Computed values

At the r2SCAN meta-GGA level, Sn(i) migration in pentatitanium trisilicide (P63/mcm) (remark: a structure wasn't relaxed in its final electronic state) shows a μ(Sn) in the lowest-energy state of 0.0 μ_B, a defect relaxation volume in the ground state of 22.2 Å3, a shortest Sn-Ti distance in the lowest-energy state of 2.69 Å and a shortest Sn-Si distance in the lowest-energy state of 3.02 Å.